Compound & Space group & Case & Method & Remark & Result \\
\hline
tetragonal BaFe₂PAs & I4mm & Sr(Ba), sublattice concentration 1/5 & BLYP & - & electronic DOS in a window of about ±0.4 eV centered on the Fermi energy 0.697 states/eV per atom \\
trigonal Ga₂AlPAs₂ & P3m1 & Te(As) (next to 4 Ga), sublattice concentration 1/8 & PET-OMat-S (machine-learned potential) & - & energy of substitution 0.53 eV \\
Ti3Ta2NbC6 & P2/m & - & PET-OMAD-S (machine-learned potential) & - & formation energy per atom -0.87 eV atom⁻¹ \\
β-GaTe & - & 2D sheet, number of layers: 2 & r²SCAN+D3(BJ) & - & average nearest-neighbor distance 2.547 Å; geometric thickness (center to center of the outermost atoms) 13.45 Å \\
rhombohedral Ti₂CN & R-3m & V(C)×, 28-atom simulation cell, with respect to the elemental phases & DFT (PBEsol) & - & defect formation enthalpy ΔH_f 0.81 eV \\
rhombohedral Cs₃RbLi₂In₂Cl₁₂ & R3m & - & SevenNet-0 (machine-learned potential) & - & atomic volume 29.3 A^3/atom \\
orthorhombic AuCuSn₈ & C222 & (010) face, d_slab = 5.9 Å & DFT (PBE) & - & surface energy σ 0.27 J/m2 \\
hexagonal ZrN & P6₃/mmc & (10-10) face, d_slab = 5.5 Å & DFT (PBEsol) & - & electronic DOS in a window of about ±0.2 eV centered on the Fermi energy 0.306 states/eV per atom \\
Sc2GaN3 & P-3m1 & - & hybrid DFT (HSE06) & - & computed bandgap energy 1.92 eV \\
IrRuNi2Cu4Al8 & Immm & - & rSCAN & doubtful: it includes the strain energy of another functional's geometry & mixing enthalpy with respect to Cmmm RuNiCu₂Al₄ and Cmmm IrNiCu₂Al₄ 0.547 meV per atom \\
hexagonal Pt₂Sn₃ & P6₃/mmc & (0001) face, d_slab = 19.5 Å & DFT (LDA) & doubtful: it includes the strain energy of another functional's geometry & surface energy σ 0.98 J/m2 \\
TaNbN2 & Pmm2 & O substituting for N (site 2 of 4), 1 in 12 & DFT (PBE) & doubtful: it includes the strain energy of another functional's geometry & energy of substitution -0.44 eV \\
orthorhombic PtPdGeSi & Pmn2₁ & (100) face, d_slab = 5.4 Å & DFT (PBEsol) & - & E_vac − E_F 4.72 eV \\
TaSnS2Se2 & Pm & - & r²SCAN+D3(BJ) & - & a-axis lattice constant 5.955 Å; unit-cell parameter b 3.611 Å; c lattice constant 6.649 Å; density ρ 6.061 g/cc; average nearest-neighbor distance 2.525 Å; angle β between the conventional lattice vectors a and c 91.16 degrees \\
rhombohedral Bi₂FeAlO₆ & R3 & Pb(Bi) (site 2 of 2), sublattice concentration 1/8 & B3LYP & not the ground state & computed largest gap near E_F 2.569 eV; computed energy gap between occupied and unoccupied states 0.000 eV; net μ_spin per cell 19 μ_B; highest spin moment of any atom 4.130 μ_B \\
orthorhombic ordered Hf₀.₅Ti₁.₅N & Amm2 & O(N) (next to 1 Hf and 5 Ti), sublattice concentration 1/8 & DFT (r2SCAN) & - & energy of substitution -1.46 eV \\
tetragonal Pb₂ZrTiO₆ & P4mm & Bi(Pb) (site 2 of 2), sublattice concentration 1/8 & DFT (PBE) & - & a-axis lattice constant 4.018 Å; c lattice constant 8.833 Å; average distance from the dopant site to its 4 nearest neighbors 2.297 Å; atomic volume change ΔΩ/Ω_0 -0.311 % \\
orthorhombic Lu₂ScTaO₇ & Ama2 & - & DFT (PBE) & - & directionally averaged hole effective mass (harmonic mean) 1.713 m0 \\
In2SbBi & P21/m & (010) surface, 9.7 Å film & DFT (LDA) & doubtful: it includes the strain energy of another functional's geometry & surface energy σ 0.55 J/m2 \\
trigonal ordered ZrSe₀.₅Te₁.₅ & P3m1 & Cuᵢ×, 24-atom simulation cell, with respect to the elemental phases & DFT (LDA) & doubtful: it includes the strain energy of another functional's geometry & defect formation enthalpy ΔH_f 0.28 eV \\
monoclinic ordered W₀.₅Mo₀.₅O₂ & Cm & 2D sheet, layer number N = 1 & DFT (r2SCAN) & - & computed minimum direct band gap 1.896 eV \\
rhombohedral Zr₂CN & R-3m & (10-10) face, d_slab = 4.7 Å & DFT (PBE) & doubtful: it includes the strain energy of another functional's geometry & surface energy σ 3.12 J/m2 \\
shandite-type Rh₃Pb₂S₂ & - & Cl(S), sublattice concentration 1/8 & DFT (LDA) & doubtful: it includes the strain energy of another functional's geometry & energy of substitution 0.43 eV \\
cubic Ta₆SnPb & Pm-3 & In(Pb), sublattice concentration 1/4 & DFT (PBE) & doubtful: it includes the strain energy of another functional's geometry & energy of substitution -0.63 eV \\
rock-salt MgSe & Fm-3m & (001) face, d_slab = 8.2 Å & SCAN & doubtful: it includes the strain energy of another functional's geometry & surface energy σ 0.43 J/m2 \\
cubic Hf₃NbN₄ & Pm-3m & Se(N) (next to 4 Hf and 2 Nb), 25% Se doping & DFT (LDA) & - & electronic DOS in a window of about ±0.4 eV centered on the Fermi energy 0.461 states/eV per atom \\
monoclinic NaGeSiN₃ & Cm & - & DFT (PBE) & - & θ_D from elastic constants 716.5 K \\
monoclinic InGaAlAs₃ & Pm & - & DFT (r2SCAN) & - & formation energy per atom -0.47 eV atom⁻¹ \\
WMo2 & Fmmm & (010) surface, 11.1 Å film & DFT (r2SCAN) & - & surface energy σ 3.14 J/m2 \\
hexagonal TaWSe₄ & P-6m2 & - & PBE+D3(BJ) & - & electronic DOS in a window of about ±0.4 eV centered on the Fermi energy 0.360 states/eV per atom \\
orthorhombic Ni₅AuZn₆ & Pmmm & Al(Ni) (next to 4 Ni and 8 Zn), sublattice concentration 1/10 & DFT (PBE) & - & electronic DOS in a window of about ±0.4 eV centered on the Fermi energy 0.381 states/eV per atom \\
hexagonal KZnP & P6₃/mmc & V(K)×, (0001) biaxial strain ε = -1%, 24-atom cell, relative to the pure elements & DFT (PBE) & - & defect formation enthalpy ΔH_f 1.61 eV \\